Simulation summary

According to DFT-r2SCAN, Ba1 Ca1 O6 Ti2 (No. 146) (remark: doubtful) has a conduction-band effective mass of 3.97 m_e.
At the DFT-PBEsol level, Al1 B1 W4 (No. 97) shows a cell volume per atom of 13.6 A^3/atom.
At the WC level, rock-salt scandium nitride (+1.5% uniaxial strain along [111]) shows a density of electronic states g(E) within roughly 0.2 eV on either side of the Fermi level of 0.027 states/eV per atom.
According to DFT-r2SCAN, SnGe (F-43m) (at 2 GPa) has a cell volume per atom of 27.8 A^3/atom.
At the MACE-MPA-0 (machine-learned potential) level, GaAlPSb (I212121) shows a lowest ω_opt(Γ) (< 0 if imaginary) of 86.99 cm-1.
At the DFT (LDA) level, Ag3 Au3 O4 (No. 166) shows a cell volume per atom of 15.4 A^3/atom.
According to MACE-MPA-0 (machine-learned potential), Bi1 Ga1 K2 O4 (No. 10) has a cell volume per atom of 15.5 A^3/atom.
According to DFT-PBEsol, C4 Ca1 Y1 (No. 65) (+3% uniaxial strain along [001], other dimensions held) has a lowest ω_opt(Γ) (< 0 if imaginary) of 92.34 cm-1.
According to DFT (LDA), Mg7 Zn1 (No. 187) (remark: doubtful: the k-mesh, or the interpolation on it, may be too coarse) has a density of electronic states g(E) within roughly 0.2 eV on either side of the Fermi level of 0.327 states/eV per atom.
At the DFT-PBEsol level, Cd1 Li2 O4 Ti1 (No. 82) shows a static relative permittivity of 8.4.
At the Stillinger-Weber (force field) level, Cd3 Hg1 Te4 (No. 160) (at 0.5 GPa) (remark: without LO-TO splitting) shows a highest Γ-point phonon frequency of 204 cm-1.
According to TASK, Al1 Cs2 H6 Li1 (No. 164) has a conduction-band effective mass of 0.48 m_e.
According to GW (G0W0@r2SCAN), AlVO4 (Fd-3m) has a calculated lowest direct bandgap of 5.222 eV.
According to DFT-r2SCAN, Cu2 Sn2 Zr1 (No. 139) has a density of electronic states g(E) within roughly 0.2 eV on either side of the Fermi level of 0.382 states/eV per atom.
According to DFT-r2SCAN, antiperovskite La3InO (+1.5% uniaxial strain along [110]) has a lowest ω_opt(Γ) (< 0 if imaginary) of 80.84 cm-1.
At the DFT-HSE06 level, Fe5 Ga1 (No. 65) (-1.6% biaxial strain in the (001) plane) shows a cell volume per atom of 12.6 A^3/atom.